First-principles data

Within transition-state theory on rev-vdW-DF2//r2SCAN+rVV10, the reaction Ru(tmm)(CO)3 → Ru(tmm)(CO)2* + CO* (Ru(tmm)(CO)3 = tricarbonyl(trimethylenemethane)ruthenium) on bare NiAl(110) (0.92 nm² cell, gas at 10 Pa) (remark: this method missed its lab check on sticking probabilities; a higher saddle may lie on the way; a lower path may exist; the adsorbed molecule has a nearly broken bond; the product can fall back, so it assumes a further step that takes 1 s; with estimated vibrations) is found to have a log10 of the net rate per site in s⁻¹ at 150 °C, for this reaction in the absence of competing ones of 3.1, a log10 of the net rate per site in s⁻¹ at 250 °C, for this reaction in the absence of competing ones of 2.2, a log10 of the net rate per site in s⁻¹ at 350 °C, for this reaction in the absence of competing ones of 0.5 and a log10 of the net rate per site in s⁻¹ at 450 °C, for this reaction in the absence of competing ones of -1.2.
Within r2SCAN+rVV10, the reaction O-H* + MoCl5 → O-MoCl4* + HCl at a full inhibitor layer of octylphosphonic acid (bound by OctPO3H2 + OH* → PC8H18O3* + H2O; 4.1 per nm²), less one molecule per cell, on amorphous SiO2 film surface with an areal OH density of 4.1/nm² (slab cell with a surface area of 1.45 nm²) (remark: an unconfirmed saddle; one patch of a glass that a learned potential made; the reference layer relaxed to a lower form; the slab has a lower form) is found to have a transition-state Bader charge of the reacting O atom of -1.43 e, a transition-state Bader charge of the reacting H atom of 0.50 e, a transition-state Bader charge of the reacting Mo atom of 2.25 e and a transition-state Bader charge of the reacting Cl atom of -0.54 e.
(1-ethyl-1,4-cyclohexadiene)(ethylbenzene)ruthenium adsorbed on a full inhibitor layer of acetylacetone (enol) (bound by Hacac → C5H7O2* + ½ H2; 2.7 per nm²), less one molecule per cell, on Cu(111) (clean surface) (surface cell area 1.48 nm², p = 10 Pa) was studied in transition-state theory on rev-vdW-DF2//r2SCAN+rVV10 (remark: not checked against measurements; the inhibitors move aside, over an unknown barrier; with estimated vibrations), where its common logarithm of the fraction of sites occupied by the intact molecule at equilibrium at 250 °C, disregarding reactions equals -6.7.
The reaction Ru(tmm)(CO)3 → Ru(tmm)(CO)2* + CO (Ru(tmm)(CO)3 = tricarbonyl(trimethylenemethane)ruthenium) on amorphous MoO3 slab with a surface OH density of 4.1 per nm², modeling the native oxide on molybdenum (surface cell area 1.46 nm², p = 10 Pa) was studied in transition-state theory on HSE06-D3(BJ)//r2SCAN+rVV10 (remark: r2SCAN+rVV10 missed its lab check on sticking probabilities; an approximate top, which may be no true saddle; its electronic state is in doubt; one patch of a glass that a learned potential made), where its log10 of the net rate per site in s⁻¹ at 150 °C, for this reaction in the absence of competing ones equals -12.7, its log10 of the net rate per site in s⁻¹ at 250 °C, for this reaction in the absence of competing ones equals -10.2, its log10 of the net rate per site in s⁻¹ at 350 °C, for this reaction in the absence of competing ones equals -8.5 and its log10 of the net rate per site in s⁻¹ at 450 °C, for this reaction in the absence of competing ones equals -7.2.
The reaction O-H* + MoCl5 → O-MoCl4* + HCl at a full inhibitor layer of aniline (bound by aniline + OH* → C6H6N* + H2O; 3.3 per nm²), less one molecule per cell, on hydroxylated hexagonal La2O3(0001) slab with a surface OH concentration of 10.0 nm⁻² (slab cell with a surface area of 1.20 nm²) was studied in optB88-vdW//r2SCAN+rVV10 (remark: not checked against measurements; from a constrained structure, not a true saddle; the slab has a lower form; the surface has many forms, and lower ones may exist; the true top may be higher), where its transition-state level, with the zero of energy at the separated reactants equals -1.85 eV and its ΔE‡ shift of the TS level by the inhibitor (inhibited − uninhibited, best site on each) equals 1.63 eV.
Within rev-vdW-DF2//r2SCAN+rVV10, the reaction Si(OH)(OtBu)3 → C12H27O4Si* + H* (by O-H scission; Si(OH)(OtBu)3 = tris(tert-butoxy)(hydroxy)silane) at a full inhibitor layer of aniline (bound by aniline → C6H6N* + ½ H2; 1.9 per nm²) on Ru(0001) (clean surface) (slab cell with a surface area of 1.57 nm²) (remark: not checked against measurements) is found to have a transition-state level, with the zero of energy at the separated reactants of -0.45 eV, a transition-state energy relative to the adsorbed state of 0.92 eV, a ΔE‡ shift of the TS level by the inhibitor (inhibited − uninhibited, best site on each) of 0.42 eV and a reaction energy with the products still adsorbed, referenced to the separated reactants of -1.23 eV.
Within transition-state theory on rev-vdW-DF2//r2SCAN+rVV10, the reaction Hf(NMe2)4 → HfC8H24N4(H)* (in which the surface's O-H bond parts, with what it took from the surface in brackets; Hf(NMe2)4 = tetrakis(dimethylamido)hafnium) at a full inhibitor layer of isopropanol (bound by iPrOH + OH* → C3H7O* + H2O; 5.0 per nm²), less one molecule per cell, on amorphous HfO2 film surface with an areal OH density of 6.7/nm² (surface cell area 1.19 nm², p = 10 Pa) (remark: not checked against measurements; one patch of a glass that a learned potential made; the product can fall back, so it assumes a further step that takes 1 s; with estimated vibrations) is found to have a log10 of the net rate per site in s⁻¹ at 150 °C, for this reaction in the absence of competing ones of -27.5, a log10 of the net rate per site in s⁻¹ at 250 °C, for this reaction in the absence of competing ones of -26.2 and a log10 of the net rate per site in s⁻¹ at 350 °C, for this reaction in the absence of competing ones of -25.3.
Within optB88-vdW//r2SCAN+rVV10, the reaction Ru(acac)2(CO)2 → Ru(acac)2(CO)* + CO (Ru(acac)2(CO)2 = bis(acetylacetonato)dicarbonylruthenium) on amorphous Al2O3 film surface with an areal OH density of 7.2/nm² (slab cell with a surface area of 2.22 nm²) (remark: not checked against measurements; one patch of a glass that a learned potential made; the slab has a lower form) is found to have an E(separated products) − E(separated reactants) of -0.08 eV.